First-principles data

compound & space group & case & method & remark & result \\
\hline
Hg2TeBr3 & P21/c & In substituting for Hg (4-fold site), 6.25% In & r2SCAN+D3(BJ) & - & total spin moment per cell 1 μ_B; maximum site-projected spin moment 0.277 μ_B \\
Cs2PtCl2Br2 & No. 25 & neutral antisite platinum on the bromine sublattice (Pt_Br), 28-atom cell & LDA & - & total spin moment per cell 1 μ_B; maximum site-projected spin moment 0.588 μ_B \\
SrGeV2O8 & P-3 & neutral Ge-on-V antisite, 36-atom cell & PBEsol & - & total spin moment per cell 1 μ_B; maximum site-projected spin moment 0.423 μ_B \\
scandium(III) selenide (Sc2Se3) & No. 15 & titanium-on-scandium substitution (Ti_Sc) (site 1 of 2), 1 in 12 & r²SCAN & - & total spin moment per cell 1 μ_B; maximum site-projected spin moment 0.831 μ_B \\
delafossite silver indium oxide & No. 166 & calcium-on-indium substitution (Ca_In), 1 in 7 & LDA & doubtful & total spin moment per cell 0.075 μ_B; maximum site-projected spin moment 0.006 μ_B \\
GdCuO2 & No. 194 & cerium-on-gadolinium substitution (Ce_Gd), 1 in 8 & PBEsol & doubtful & total spin moment per cell 49.76 μ_B; maximum site-projected spin moment 6.774 μ_B \\
Ba2IrCuO6 & No. 87 & neutral hydrogen at an interstitial site (H_i), 30-atom cell & HSE12 & not the ground state & total spin moment per cell 11 μ_B; maximum site-projected spin moment 1.439 μ_B \\
Mg2Ni3O8 & No. 12 & sulfur-on-oxygen substitution (S_O) (next to 1 Mg and 2 Ni), 1 in 16 & PBEsol & - & total spin moment per cell 0.003 μ_B; maximum site-projected spin moment 0.446 μ_B \\
NiAs-type BaO & P63/mmc & P substituting for O, 1 in 24 & N12 & - & total spin moment per cell 1 μ_B; maximum site-projected spin moment 0.286 μ_B \\
YGaO3 & No. 15 & nitrogen-on-oxygen substitution (N_O) (site 1 of 3), 1 in 24 & r2SCAN+rVV10 & - & total spin moment per cell 1 μ_B; maximum site-projected spin moment 0.649 μ_B \\
Mg3Zn3S2Te4 & No. 1 & copper-on-magnesium substitution (Cu_Mg) (next to 2 S and 2 Te), 1 in 9 & HLE16 & - & total spin moment per cell 0.989 μ_B; maximum site-projected spin moment 0.229 μ_B \\
RbNaO & No. 129 & neutral sodium monovacancy (V_Na), 24-atom cell & mBJ & - & total spin moment per cell 1 μ_B; maximum site-projected spin moment 0.269 μ_B \\
Sr2Zn2P3 & No. 2 & tin-on-phosphorus substitution (Sn_P) (4-fold site), 1 in 12 & HSE06 & doubtful & total spin moment per cell 0.499 μ_B; maximum site-projected spin moment 0.129 μ_B \\
Sr4Hf3TiO12 & No. 2 & neutral strontium monovacancy (V_Sr) (8-fold site), 40-atom cell & DD-RSH-CAM & doubtful & total spin moment per cell 2 μ_B \\
MgCuVO4 & No. 63 & phosphorus-on-oxygen substitution (P_O) (4-fold site), 1 in 16 & WC & doubtful: the moment doesn't fit the electron count, so bands are partly filled on this k-mesh & total spin moment per cell 0.509 μ_B; maximum site-projected spin moment 0.118 μ_B \\
9M-barium iridate & - & lead-on-iridium substitution (Pb_Ir) (site 4 of 4), 1 in 6 & LDA & doubtful: the smearing may have much effect on the result & total spin moment per cell 0.000 μ_B; maximum site-projected spin moment 0.001 μ_B \\
D019 Ni3In & - & vanadium-on-indium substitution, 25% V & TASK & - & total spin moment per cell 0.056 μ_B; maximum site-projected spin moment 0.553 μ_B \\
Ba4Hf3TiO12 & Amm2 & neutral O vacancy (site 1 of 5), 40-atom cell & HSE06 & doubtful & total spin moment per cell 0.000 μ_B \\
SrTa4O11 & No. 182 & palladium-on-tantalum substitution (Pd_Ta) (site 1 of 2), 1 in 8 & r2SCAN+D3(BJ) & - & total spin moment per cell 1 μ_B; maximum site-projected spin moment 0.260 μ_B \\
CuHgF5 & P-1 & neutral Hg-on-Cu antisite, 28-atom cell & BLYP & doubtful: the moment doesn't fit the electron count, so bands are partly filled on this k-mesh & total spin moment per cell 1.743 μ_B; maximum site-projected spin moment 0.810 μ_B \\
SrYAgSTe2 & No. 63 & neutral yttrium monovacancy (V_Y), 36-atom cell & r2SCAN+D3(BJ)-ATM & doubtful: the cell, or its vacuum, may be too small for this result & total spin moment per cell 0.000 μ_B; maximum site-projected spin moment 0.000 μ_B \\
Ga2Al3N5 & No. 160 & neutral nitrogen monovacancy (V_N) (site 5 of 5), 40-atom cell & PBEsol & doubtful: the moment doesn't fit the electron count, so bands are partly filled on this k-mesh & total spin moment per cell 0.531 μ_B; maximum site-projected spin moment 0.020 μ_B \\
Zn2VO4 & No. 74 & aluminum-on-zinc substitution (Al_Zn) (6-fold site), 1 in 8 & r²SCAN & - & total spin moment per cell 5 μ_B; maximum site-projected spin moment 1.066 μ_B \\
calcium hexafluorotitanate (CaTiF6) & No. 12 & yttrium-on-calcium substitution (Y_Ca), 1 in 4 & BEEF-vdW & - & total spin moment per cell 1 μ_B; maximum site-projected spin moment 0.350 μ_B \\